Task: estimate the optB88-vdW//r2SCAN+rVV10 result for MoCl5 adsorbed on a full inhibitor layer of benzoic acid (bound by PhCOOH → C7H5O2* + ½ H2; 5.6 per nm²) on clean TiN(100) (in-plane cell area 1.78 nm²) (remark: not checked against measurements; the adsorbed precursor is ionized, so this holds only at about one per cell).
Answer: molecular adsorption energy (negative if bound) -1.91 eV

Task: estimate the rev-vdW-DF2//r2SCAN+rVV10 result for the reaction C2H5O* + H2O → EtOH + OH* at a full inhibitor layer of ethanol (bound by EtOH + OH* → C2H5O* + H2O; 4.5 per nm²) on hydroxylated monoclinic ZrO<sub>2</sub>(-111) facet bearing 4.5 bridging OH groups per square nanometer (in-plane cell area 1.33 nm²) (remark: r2SCAN+rVV10 missed its lab check on layers' densities and losses; other bonds change too).
Answer: reaction energy between isolated reactants and isolated products 0.26 eV and by-product desorption energy 0.55 eV

Q: What does HSE06-D3(BJ)//r2SCAN+rVV10 give for the reaction C4H11O3Si* + H* → C4H10 + H2O3Si* at a full inhibitor layer of butyltrihydroxysilane (bound by Si(nBu)(OH)3 + OH* → SiC4H11O3* + H2O; 4.2 per nm²) on a-HfO<sub>2</sub> with a surface OH coverage of 6.7 per nm² (in-plane cell area 1.19 nm²) (remark: r2SCAN+rVV10 missed its lab check on layers' densities and losses; a higher saddle may lie on the way; one patch of a glass that a learned potential made; other bonds change too)?
A: The reaction barrier is 3.12 eV.

Task: estimate the r2SCAN+rVV10 result for the reaction O-H* + InCp → O-In* + CpH (InCp = (cyclopentadienyl)indium) at a full inhibitor layer of aniline (bound by aniline + OH* → C6H6N* + H2O; 4.5 per nm²), less one molecule per cell, on a-Al<sub>2</sub>O<sub>3</sub> with a surface OH coverage of 7.2 per nm² (in-plane cell area 1.11 nm²) (remark: one patch of a glass that a learned potential made; the slab has a lower form).
Answer: Bader charge of the reacting O atom at the transition state -1.58 e, Bader charge of the reacting H atom at the transition state 0.48 e, Bader charge of the reacting In atom at the transition state 0.73 e and Bader charge of the reacting C atom at the transition state -0.24 e

Task: estimate the transition-state theory on optB88-vdW//r2SCAN+rVV10 result for the reaction O-H* + RuCpEt(CO)2 → O-RuEt(CO)2* + CpH (RuCpEt(CO)2 = dicarbonyl(cyclopentadienyl)(ethyl)ruthenium) at a full inhibitor layer of acetic acid (bound by AcOH + OH* → C2H3O2* + H2O; 3.4 per nm²) on a-SiO<sub>2</sub> with a surface OH coverage of 4.1 per nm² (1.45 nm² slab cell, gas phase at 10 Pa) (remark: not checked against measurements; one patch of a glass that a learned potential made; the slab has a lower form; with estimated vibrations).
Answer: Arrhenius activation energy of the reaction from the adsorbed state at 250 °C 2.30 eV, log10 of the rate constant from the adsorbed state in s⁻¹ at 250 °C -10.2, base-10 logarithm of the reverse rate coefficient in s⁻¹ at 250 °C 2.8 and log10 of the reactive sticking coefficient at 250 °C -20.1

Q: What does transition-state theory on optB88-vdW//r2SCAN+rVV10 give for the reaction [C4H9S]* + Ru(acac)2(CO)2 → acac* + [C4H9S]Ru(acac)(CO)2 (Ru(acac)2(CO)2 = bis(acetylacetonato)dicarbonylruthenium) at a full inhibitor layer of butanethiol (bound by BuSH → C4H9S* + ½ H2; 6.1 per nm²), less one molecule per cell, on clean copper (111) surface (1.48 nm² slab cell, gas phase at 10 Pa) (remark: not checked against measurements; a lower path may exist; a surface atom is drawn up, over an unknown barrier; an inhibitor lifts off the surface, over an unknown barrier; from a constrained structure, not a true saddle; with estimated vibrations)?
A: The Arrhenius activation energy of the reaction from the adsorbed state at 250 °C is 4.14 eV, the log10 of the rate constant from the adsorbed state in s⁻¹ at 250 °C is -27.1 and the log10 of the reactive sticking coefficient at 250 °C is -35.2.

Task: estimate the transition-state theory on rev-vdW-DF2//r2SCAN+rVV10 result for the reaction C6H18NSi2* → CH2* + C5H16NSi2* at a full inhibitor layer of hexamethyldisilazane (bound by SiMe3(NHSiMe3) → Si2C6H18N* + ½ H2; 2.0 per nm²) on clean tungsten (110) surface (in-plane cell area 1.48 nm²) (remark: r2SCAN+rVV10 missed its lab check on layers' densities and losses; some of the layer's molecules broke further as it was packed; with estimated vibrations).
Answer: Arrhenius activation energy of the forward reaction at 250 °C 0.16 eV, log10 of the forward rate constant in s⁻¹ at 250 °C 11.2 and log10(r<sub>fwd</sub> / s⁻¹) per site at 250 °C, reverse reaction neglected 11.2

Q: What does HSE06-D3(BJ)//r2SCAN+rVV10 give for the reaction [C6H6N]* + Ru(tmm)(CO)3 → [C6H6N]Ru(tmm)(CO)2* + CO (Ru(tmm)(CO)3 = tricarbonyl(trimethylenemethane)ruthenium) at a full inhibitor layer of aniline (bound by aniline + OH* → C6H6N* + H2O; 3.6 per nm²), less one molecule per cell, on OH-terminated wz-CoO(0001), 5.7 bridge-bonded OH per nm², a model for cobalt's native oxide (in-plane cell area 1.40 nm²) (remark: not checked against measurements; a higher saddle may lie on the way; from a constrained structure, not a true saddle; the constraint may raise the top)?
A: The apparent activation energy relative to the separated reactants is 3.07 eV and the activation barrier from the adsorbed state is 3.82 eV.

Q: What does ωB97M-V//r2SCAN+rVV10 give for the reaction RuCp2 → Ru(C5H5)* + C5H5* (opening one of the surface's Si-N bonds; RuCp2 = bis(cyclopentadienyl)ruthenium) on amorphous Si3N4 with 4.3 F and 4.3 NH per nm² (1.16 nm² cell) (remark: not checked against measurements; its edge-sharing tetrahedra may be unusually reactive; one patch of a glass that a learned potential made; the slab has a lower form)?
A: The ΔE<sub>rxn</sub> (separated reactants → adsorbed products) is 2.15 eV.

Q: What does transition-state theory on r2SCAN+rVV10 give for H2 adsorbed on a full inhibitor layer of butanethiol (bound by BuSH + OH* → C4H9S* + H2O; 3.8 per nm²) on native-oxide model for ruthenium consisting of a disordered RuO<sub>2</sub> layer on Ru(0001) with 3.8 OH per square nanometre (in-plane cell area 1.57 nm²) (remark: this method missed its lab check on layers' densities and losses; a structure isn't fully relaxed; one patch of a glass that a learned potential made)?
A: The Arrhenius activation energy E<sub>a</sub>,des for desorption of the intact molecule, T = 250 °C is 0.29 eV, the log10 of the frequency factor for molecular desorption in s⁻¹ at 250 °C is 15.6, the log10 of the rate coefficient for molecular desorption in s⁻¹ at 150 °C is 12.1 and the log10 of the rate coefficient for molecular desorption in s⁻¹ at 250 °C is 12.8.

Task: estimate the rev-vdW-DF2//r2SCAN+rVV10 result for the reaction Si(OH)(OtBu)3 → Si(OtBu)3* + OH* (Si(OH)(OtBu)3 = tris(tert-butoxy)(hydroxy)silane) at a full inhibitor layer of (dimethylamino)trimethylsilane (bound by SiMe3(NMe2) → SiC5H14N* + ½ H2; 2.0 per nm²) on clean molybdenum (110) surface (in-plane cell area 1.54 nm²) (remark: not checked against measurements; from a constrained structure, not a true saddle; the inhibitors move aside, over an unknown barrier).
Answer: apparent activation energy relative to the separated reactants 1.14 eV, activation barrier from the adsorbed state 1.79 eV and increase in TS energy caused by the inhibitor, relative to the uninhibited surface, each at its best site 2.72 eV

Task: estimate the transition-state theory on r2SCAN+rVV10 result for bis(cyclopentadienyl)cobalt adsorbed on a full inhibitor layer of aniline (bound by aniline → C6H6N* + ½ H2; 1.9 per nm²) on clean ruthenium (0001) surface (in-plane cell area 1.57 nm²) (remark: not checked against measurements; with estimated vibrations).
Answer: Arrhenius activation energy E<sub>a</sub>,des for desorption of the intact molecule, T = 250 °C 0.89 eV, log10 of the frequency factor for molecular desorption in s⁻¹ at 250 °C 16.5, log10 of the rate coefficient for molecular desorption in s⁻¹ at 150 °C 5.9, log10 of the rate coefficient for molecular desorption in s⁻¹ at 250 °C 7.9 and log10 of the rate coefficient for molecular desorption in s⁻¹ at 350 °C 9.3

Task: estimate the r2SCAN+rVV10 result for the reaction [C5H14NSi]* + CoCp(CO)2 → C5H5* + [C5H14NSi]Co(CO)2* (CoCp(CO)2 = dicarbonyl(cyclopentadienyl)cobalt) at a full inhibitor layer of (dimethylamino)trimethylsilane (bound by SiMe3(NMe2) → SiC5H14N* + ½ H2; 2.0 per nm²) on clean cobalt (0001) surface (in-plane cell area 1.47 nm²) (remark: not checked against measurements; from a constrained structure, not a true saddle).
Answer: apparent activation energy relative to the separated reactants 0.98 eV and activation barrier from the adsorbed state 2.74 eV

Task: estimate the transition-state theory on optB88-vdW//r2SCAN+rVV10 result for the reaction N-H* + MoO2Cl2 → N-MoO2Cl* + HCl on (NH<sub>2</sub> + H)/Si(100)-(2×1) (1 NH<sub>2</sub> and 1 H per dimer, all NH<sub>2</sub> on the same side of the row) (1.18 nm² slab cell, gas phase at 10 Pa) (remark: r2SCAN+rVV10 missed its lab check on sticking probabilities).
Answer: Arrhenius activation energy of the reaction from the adsorbed state at 250 °C 0.41 eV, log10 of the rate constant from the adsorbed state in s⁻¹ at 250 °C 8.9 and log10 of the reactive sticking coefficient at 250 °C -0.7

Q: What does transition-state theory on ωB97M-V//r2SCAN+rVV10 give for bis(ethylcyclopentadienyl)ruthenium adsorbed on OH/H<sub>2</sub>O-terminated GaN(0001), with OH on 3/4 and H<sub>2</sub>O on 1/4 of the topmost Ga atoms (in-plane cell area 1.05 nm²) (remark: not checked against measurements; the polar slab has an unscreened field; the slab has a lower form)?
A: The Arrhenius activation energy E<sub>a</sub>,des for desorption of the intact molecule, T = 250 °C is 0.76 eV, the log10 of the rate coefficient for molecular desorption in s⁻¹ at 150 °C is 8.5, the log10 of the rate coefficient for molecular desorption in s⁻¹ at 250 °C is 10.3, the log10 of the rate coefficient for molecular desorption in s⁻¹ at 350 °C is 11.4 and the log10 of the rate coefficient for molecular desorption in s⁻¹ at 450 °C is 12.3.

Q: What does r2SCAN+rVV10 give for the reaction Ru(PhEt)* + H2 → RuH(PhEt·H)* on amorphous MoO3 with 4.1 OH per nm² (a model of molybdenum's native oxide), carrying the product of Ru(PhEt)(Et-chd) → Ru(PhEt)* + Et-chd (1.46 nm² cell) (remark: not checked against measurements; a lower path may exist; a structure isn't fully relaxed; an approximate top, which may be no true saddle; includes a rearrangement of the surface; its electronic state is in doubt; one patch of a glass that a learned potential made; the precursor's own reaction is doubtful)?
A: The activation barrier from the adsorbed state is 1.30 eV.

Task: estimate the transition-state theory on rev-vdW-DF2//r2SCAN+rVV10 result for the reaction MoCl5 → MoCl4* + Cl* at a full inhibitor layer of (dimethylamino)trimethylsilane (bound by SiMe3(NMe2) → SiC5H14N* + ½ H2; 2.0 per nm²) on clean rhodium (111) surface (0.99 nm² slab cell, gas phase at 10 Pa) (remark: not checked against measurements; an unconfirmed saddle; its electronic state is in doubt; r2SCAN+rVV10's magnetism here may be an artefact; the inhibitors move aside, over an unknown barrier; with estimated vibrations).
Answer: Arrhenius activation energy of the reaction from the adsorbed state at 400 °C 0.39 eV, log10 of the rate constant from the adsorbed state in s⁻¹ at 400 °C 10.3, base-10 logarithm of the reverse rate coefficient in s⁻¹ at 400 °C 13.0 and log10(r<sub>fwd</sub> / s⁻¹) per site at 400 °C, reverse reaction neglected 4.1